First-principles data

formula & system & theory & remark & In_Ir–V_Ir pair migration barrier along [$\bar{1}$01] [eV] & In_Ir–V_Ir pair migration barrier along [1$\bar{2}$1] [eV] \\
\hline
In diffusion along the coincidence interface of Ir(111) with Ti-terminated TiN(111) & matched at 16:13 surface cells, rotated by 13.9°, TiN strained by 0.8% and 0.8% & RPBE & the same calculation in r2SCAN missed its lab check; an idealized interface; metastable, as the host can rebuild around the defect & 2.37 & 2.37 \\